Calculated properties

Crystal & Symmetry & Functional & Result \\
\hline
SnO(001) [P4/nmm]/MgO(100) [Fm-3m] heterojunction & - & r2SCAN+rVV10 with HSE06 band edges & valence offset (film less substrate) 1.91 eV; conduction offset (film less substrate) -4.54 eV \\
trigonal Ti7SnO & P3m1 & r2SCAN & mass that the first step takes up as Al 2.6 % \\